Simulation summary

formula; space group; case; measured; method; computed E_gap [eV]
CdZnS2; #160; -; -; HSE03; 2.30
ScInN2; #166; -; -; PBEsol+SOC; 0.95
delta-HAlO2; #31; +1.5% (001) biaxial strain; -; HSE06; 7.65
Ca2Pb; Fm-3m; -; Ca2Pb (PbCl2 type, Pnma): band gap 0.46 eV; PBEsol; 0.62
MgZn2Se3; #119; -; -; PBEsol; 1.57
aluminum; -; 6 GPa; Al (Fm-3m) at ambient pressure: band gap 0 eV (a metal, no gap); PBE; 0.00
GaAl2BN4; #121; -; -; rVV10; 3.22
MgAgAs-type ScAuSn; -; -; -; GW (G0W0 from PBE); 0.17
indium phosphide; -; -1.5% (111) biaxial strain; unstrained InP (cubic, F-43m): band gap 1.34 eV (293 K); HSE06@PBE; 1.40
trinickel silicide; #221; -1.6% axial strain in the [110] direction; unstrained Ni3Si (Pm-3m): band gap 0 eV (metallic, no gap); PBE; 0.00
B3N2P; #119; -; -; HSE06@PBE; 2.15
RbKTe; #216; -; -; HSE06@PBE; 2.79